Calculated properties

Ge(100)-(2×1) surface with one SH and one H per dimer (all SH on the same side of the dimer row), etch step (*Ge)2(*GeH)Ge(SH) + HCl(g) → (*Ge)2(*GeH)GeCl + H2S(g) (HCl replacing SH), at the Ge whose 2.27 Å bond ruptures, initially bound to S at 2.27 Å and to Ge at 2.45, 2.46 and 2.51 Å, lateral cell area 1.28 nm² by HSE06-D3(BJ)//r2SCAN+rVV10 (remark: not checked against measurements) -> pre-reaction adsorption energy (negative = favorable) -0.41 eV, ΣE(isolated products) − ΣE(isolated reactants) -0.14 eV, reaction energy from separated reactants to adsorbed products -0.39 eV, desorption energy E<sub>des</sub> of the volatile product 0.26 eV
a-SiO<sub>2</sub> with 4.1 F atoms/nm², etch step (*O)SiF3 + NF3(g) → *ONF2 + SiF4(g) (NF3 breaking the last Si-O back bond; once the site has reacted with 1 HF), four-coordinate Si site, Si-F = 1.56/1.57/1.57 Å and Si-O = 1.61 Å in the initial state, 1.61 Å bond dissociates, 1.45 nm² periodic cell by RPBE//r2SCAN+rVV10 (remark: not checked against measurements; one patch of a glass that a learned potential made; one site of one small amorphous model; the surface is metastable, as it has a lower form) -> pre-reaction adsorption energy (negative = favorable) 0.12 eV, ΣE(isolated products) − ΣE(isolated reactants) -0.37 eV, ΔE<sub>r</sub> for the most favorable site identified (isolated reactants → isolated products) -0.51 eV, reaction energy from separated reactants to adsorbed products 0.05 eV